First-principles data

Formula & Space group & Case & Theory & Remark & Result \\
\hline
InGaZnO4 & P2/m & Hf on In's site next to a vacancy of In, an ordered alloy & HSE06 & Hf_In–v_In can rearrange into a lower defect & total magnetic moment in charge state -1 1 μ_B; total magnetic moment in charge state -2 0 μ_B \\
baddeleyite (ZrO2) & - & Y at the Zr position next to Si at the Zr position (Y_Zr–Si_Zr) & HSE06 & some electrons of Si_Zr–Y_Zr(-3) may be the host's own & total magnetic moment in charge state -3 0 μ_B \\
3C-SiC & F-43m, no. 216 & S at the C position (S_C) & HSE06 & - & total magnetic moment in charge state +2 0 μ_B \\
β-Ga2O3 & C2/m & Ti on Ga's site next to a vacancy of O & HSE06 & - & total magnetic moment in charge state +3 0 μ_B; total magnetic moment in charge state +1 0 μ_B; total magnetic moment in charge state 0 1 μ_B \\
monoclinic HfO2 & P21/c & S on O's site next to S on O's site & HSE06 & a level of S_O–S_O may be missing & total magnetic moment in charge state +4 0 μ_B; total magnetic moment in charge state +2 0 μ_B; total magnetic moment in charge state 0 0 μ_B; total magnetic moment in charge state -1 1 μ_B \\
hafnon (HfSiO4) & - & B at the Si position next to B at the Si position (B_Si–B_Si) & HSE06 & - & total magnetic moment in charge state -2 0 μ_B \\
GaSb & - & H in an interstitial position (H_i) & HSE06 & - & total magnetic moment in charge state +1 0 μ_B \\
bixbyite In2O3 & Ia-3, no. 206 & vacant O site next to C at the O position (Va_O–C_O) & HSE06 & C_O–v_O(+8) may not be converged; the host may rearrange around C_O–v_O(+8) & total magnetic moment in charge state +8 0 μ_B \\